Calculated properties

Calculations on a Zn atom (neighbours O at 1.83, 1.93 and 2.02 Å; nearest metal In at 3.19 Å; 2.32 Å from the defect) at an O vacancy (charge +2; the missing O was bonded to 2 In and 2 Zn; nearest metals Zn at 2.3 Å, In at 2.3 Å, In at 2.3 Å, Zn at 2.8 Å and Zn at 3.2 Å) in amorphous In-Ga-Zn-O (In:Ga:Zn = 1:1:2) with HSE06 ΔSCF on r2SCAN geometries (remark: not checked against measurements; a learned potential made the glass; without the cell's charged background, about 0.2 eV higher per unit of positive charge) yield a Zn 2p XPS binding energy shift vs. the mean over Zn atoms in the defect-free film of 0.93 eV. With LAK ΔSCF on r2SCAN geometries, we obtain for a Zn atom (neighbours O at 2.00, 2.04, 2.10, 2.18 and 2.20 Å; nearest metal In at 3.09 Å) in amorphous In-Ga-Zn-O (In:Ga:Zn = 4:1:1) (defect-free quenched configuration #6) (remark: not checked against measurements; a learned potential made the glass) a Zn 2p XPS binding energy shift vs. the mean over Zn atoms in the defect-free film of -0.16 eV. Calculations on a S-on-Zn antisite defect (S_Zn) in zinc-blende ZnS (charge +2, atom: Zn with 3 S at 2.25 to 2.26 Å, 2.9 Å from the defect) with HSE06 ΔSCF on r2SCAN geometries (remark: such values missed their lab check, which had only other elements) yield a Zn 2p core-level shift (CLS) referenced to the ideal bulk crystal of 1.38 eV. With r2SCAN ΔSCF, we obtain for a Zn atom (with a share of the trapped electrons; neighbours O at 1.98, 2.02 and 2.09 Å; nearest metal Ga at 2.37 Å; 3.27 Å from the defect) at interstitial H (charge -1; as a hydroxyl; nearest metals Ga at 2.4 Å, Ga at 2.4 Å, Ga at 2.6 Å, Ga at 2.9 Å and Ga at 3.0 Å) in amorphous Ga-Zn oxide (Ga:Zn = 2:1) (remark: not checked against measurements; a learned potential made the glass; metals trap two of the electrons; includes a lasting rearrangement of the glass; without the cell's charged background, about 0.2 eV higher per unit of positive charge) a Zn 2p XPS binding energy shift vs. the mean over Zn atoms in the defect-free film of -0.21 eV. With LAK ΔSCF on r2SCAN geometries, we obtain for a Zn atom (with a share of the trapped electrons; neighbours O at 1.95, 2.07 and 2.10 Å; nearest metal Ga at 2.43 Å; 1.54 Å from the defect) at an O vacancy (charge 0; the missing O was bonded to 1 Ga and 2 Zn; nearest metals Ga at 1.4 Å, Zn at 1.5 Å, Zn at 1.8 Å, Ga at 3.3 Å and Ga at 3.4 Å) in amorphous Ga-Zn oxide (Ga:Zn = 1:1) (remark: not checked against measurements; a learned potential made the glass) a Zn 2p XPS binding energy shift vs. the mean over Zn atoms in the defect-free film of 0.44 eV. Calculations on a Zn atom (with a share of the trapped electrons; neighbours O at 1.98, 2.04 and 2.13 Å; nearest metal Ga at 2.56 Å; 1.64 Å from the defect) at an O vacancy with one H 2.1 Å away (charge -1; as H on metal; the missing O was bonded to 1 Ga and 2 Zn; the metals nearest to the vacant site are Ga at 1.5 Å, Zn at 1.6 Å, Zn at 1.9 Å, Ga at 3.3 Å and Zn at 3.4 Å) in amorphous In-Ga-Zn-O (In:Ga:Zn = 1:1:4) with HSE06 ΔSCF on r2SCAN geometries (remark: not checked against measurements; a learned potential made the glass; it may ionize in a larger cell; metals trap two of the electrons, and in HSE06 such forms are almost never as stable as charge +1; without the cell's charged background, about 0.2 eV higher per unit of positive charge) yield a Zn 2p XPS binding energy shift vs. the mean over Zn atoms in the defect-free film of 0.13 eV. With r2SCAN ΔSCF on HSE06 geometries, we obtain for a Zn atom (bonded to 4 O at 1.90 to 2.05 Å; 3.6 Å from the defect's centre; 1.2 Å into the amorphous HfO2 from the interface) at an O vacancy (charge 0; 2.4 Å into the amorphous InGaZnO4 from the interface) in a stack of all-amorphous HfO2-on-InGaZnO4 stack (remark: atoms' shifts narrowly missed their lab check; one small model of the interface; includes a wider rearrangement of the stack; atoms move off their sites; the band offset between the layers probably has the wrong sign) a zinc 2p binding energy minus its average over the interior of the amorphous InGaZnO4 lacking the defect of -0.27 eV. Calculations on a Zn atom (with a share of the trapped electrons; neighbours O at 1.90 and 2.11 Å; H at 1.60 Å; nearest metal Zn at 2.88 Å; 1.6 Å from the defect) at an O vacancy with one H 2.3 Å away (charge -1; as H on metal; the missing O was bonded to 1 In and 4 Zn; the metals nearest to the vacant site are Zn at 1.5 Å, Zn at 1.7 Å, Zn at 2.0 Å, Zn at 2.4 Å and In at 2.4 Å) in amorphous In-Zn oxide (In:Zn = 1:5) with HSE06 ΔSCF on r2SCAN geometries (remark: not checked against measurements; a learned potential made the glass; it may ionize in a larger cell; metals trap two of the electrons, and in HSE06 such forms are almost never as stable as charge +1; without the cell's charged background, about 0.2 eV higher per unit of positive charge) yield a Zn 2p XPS binding energy shift vs. the mean over Zn atoms in the defect-free film of 0.75 eV. Calculations on a Zn atom (with a share of the trapped electrons; neighbours O at 1.94, 2.00 and 2.21 Å; nearest metal Zn at 2.48 Å; 2.31 Å from the defect) at interstitial H (charge -1; as a hydroxyl; nearest metals Zn at 2.3 Å, Zn at 2.4 Å, Zn at 2.6 Å, Zn at 2.7 Å and Ga at 3.0 Å) in amorphous Ga-Zn mixed oxide with a molar Ga-to-Zn ratio of 1:2 with LAK ΔSCF on r2SCAN geometries (remark: not checked against measurements; a learned potential made the glass; metals trap two of the electrons, and in HSE06 such forms are almost never as stable as charge +1; includes a lasting rearrangement of the glass; without the cell's charged background, about 0.2 eV higher per unit of positive charge) yield a Zn 2p XPS binding energy shift vs. the mean over Zn atoms in the defect-free film of -0.34 eV. With r2SCAN ΔSCF, we obtain for the metal atom (of those within 4 Å) whose 1s level changes most at interstitial H (charge +1) in amorphous In-Ga-Zn oxide (In:Ga:Zn = 1:2:1) (remark: not checked against measurements; a learned potential made the glass; without the cell's charged background, about 0.2 eV higher per unit of positive charge; some sites include a lasting rearrangement of the glass) a Zn 2p core-level binding energy shift relative to the Zn average in the defect-free film (maximum over 13 sites where the atom is Zn) of 0.94 eV. With HSE06 ΔSCF on r2SCAN geometries, we obtain for a Zn atom (neighbours O at 1.88, 1.99, 2.00 and 2.03 Å; nearest metal Zn at 2.76 Å) in amorphous In-Ga-Zn-O (In:Ga:Zn = 2:1:3) (defect-free quenched configuration #5) (remark: not checked against measurements; a learned potential made the glass) a Zn 2p XPS binding energy shift vs. the mean over Zn atoms in the defect-free film of -0.22 eV. With r2SCAN ΔSCF, we obtain for a Zn atom (neighbours O at 1.98, 1.98, 2.00 and 2.04 Å; nearest metal In at 3.10 Å; 2.34 Å from the defect) at interstitial H (charge +1; as a hydroxyl; nearest metals Zn at 2.3 Å, Zn at 2.3 Å, In at 2.5 Å, In at 2.6 Å and In at 2.7 Å) in amorphous In-Zn mixed oxide with a molar In-to-Zn ratio of 5:1 (remark: not checked against measurements; a learned potential made the glass; without the cell's charged background, about 0.2 eV higher per unit of positive charge) a Zn 2p XPS binding energy shift vs. the mean over Zn atoms in the defect-free film of 0.45 eV. Calculations on a Zn atom (neighbours O at 1.95, 1.97, 2.00 and 2.01 Å; nearest metal Zn at 2.75 Å) in amorphous In-Ga-Zn oxide (In:Ga:Zn = 1:3:6) (defect-free, quenched sample 6) with HSE06 ΔSCF on r2SCAN geometries (remark: not checked against measurements; a learned potential made the glass) yield a Zn 2p XPS binding energy shift vs. the mean over Zn atoms in the defect-free film of 0.07 eV. Calculations on a Zn atom (bonded to 4 O at 1.97 to 2.18 Å; 4.5 Å from the defect's centre; 0.9 Å into the amorphous InGaZnO4 from the interface) at an O vacancy with 2 N in place of 2 O beside it (charge +6; 4.0 Å into the amorphous InGaZnO4 from the interface) in a stack of amorphous SiO2 on amorphous InGaZnO4 (model 2) with HSE06 ΔSCF (remark: atoms' shifts narrowly missed their lab check; one small model of the interface; includes a wider rearrangement of the stack; an unsure alignment; atoms move off their sites; the defect has rebonded away from its first site) yield a ΔE_B(Zn 2p) relative to the same atom in the defect-free system of 1.76 eV. Calculations on a Zn atom (with a share of the trapped electrons; neighbours O at 1.93, 2.08 and 2.13 Å; nearest metal Zn at 2.46 Å; 1.64 Å from the defect) at an O vacancy with one H 2.7 Å away (charge -1; as H on metal; the missing O was bonded to 1 In and 3 Zn; the metals nearest to the vacant site are Zn at 1.6 Å, Zn at 1.8 Å, In at 2.0 Å, Zn at 2.2 Å and Zn at 3.1 Å) in amorphous In-Ga-Zn-O (In:Ga:Zn = 5:1:6) with r2SCAN ΔSCF (remark: not checked against measurements; a learned potential made the glass; it may ionize in a larger cell; metals trap two of the electrons, and in HSE06 such forms are almost never as stable as charge +1; without the cell's charged background, about 0.2 eV higher per unit of positive charge) yield a Zn 2p XPS binding energy shift vs. the mean over Zn atoms in the defect-free film of -0.22 eV. With r2SCAN ΔSCF, we obtain for a Zn atom (neighbours O at 1.96, 2.01 and 2.03 Å; H at 1.68 Å; nearest metal In at 3.09 Å; 1.68 Å from the defect) at an O vacancy holding one H (charge -1; as H on metal; the missing O was bonded to 2 In and 2 Zn; nearest metals Zn at 1.9 Å, In at 2.2 Å, In at 2.3 Å, Zn at 2.3 Å and Zn at 3.0 Å) in amorphous In-Ga-Zn oxide (In:Ga:Zn = 3:1:1) (remark: not checked against measurements; a learned potential made the glass; it may ionize in a larger cell; metals trap two of the electrons, and in HSE06 such forms are almost never as stable as charge +1; without the cell's charged background, about 0.2 eV higher per unit of positive charge) a Zn 2p XPS binding energy shift vs. the mean over Zn atoms in the defect-free film of -0.05 eV. Calculations on a Zn atom (bonded to 4 O at 1.94 to 2.09 Å; 4.7 Å from the defect's centre; 0.5 Å into the amorphous InGa3Zn2O8 from the interface) at an O vacancy with added H (charge +3; 4.2 Å into the amorphous InGa3Zn2O8 from the interface) in a stack of all-amorphous HfO2-on-InGa3Zn2O8 stack with HSE06 ΔSCF (remark: atoms' shifts narrowly missed their lab check; one small model of the interface; includes a wider rearrangement of the stack; atoms move off their sites; the passivant doesn't stay bonded at the defect) yield a zinc 2p binding energy minus its average over the interior of the amorphous InGa3Zn2O8 lacking the defect of 0.35 eV. Calculations on a Zn atom (neighbours O at 1.95, 2.05, 2.12 and 2.42 Å; H at 1.74 Å; nearest metal Ga at 2.96 Å; 1.74 Å from the defect) at an O vacancy with one H 2.3 Å away (charge -1; as H on metal; the missing O was bonded to 2 Ga and 1 Zn; the metals nearest to the vacant site are Ga at 1.6 Å, Ga at 1.8 Å, Zn at 2.5 Å, Zn at 2.9 Å and Zn at 3.3 Å) in amorphous Ga-Zn mixed oxide with a molar Ga-to-Zn ratio of 1:5 with LAK ΔSCF on r2SCAN geometries (remark: not checked against measurements; a learned potential made the glass; metals trap two of the electrons, and in HSE06 such forms are almost never as stable as charge +1; without the cell's charged background, about 0.2 eV higher per unit of positive charge) yield a Zn 2p XPS binding energy shift vs. the mean over Zn atoms in the defect-free film of 0.02 eV.